Task: estimate the DFT-PBEsol result for Ba2Ag2CSe in P-6m2 (at p = 1.5 GPa) (remark: doubtful).
Answer: density of states within about 0.2 eV of the Fermi level 0.091 states/eV per atom